DFT results

According to LDA, TiCrCN (Pmmm, no. 47) (applied [010]–[001] shear of +4.5%) has a net magnetization of 0.00 μ_B/atom.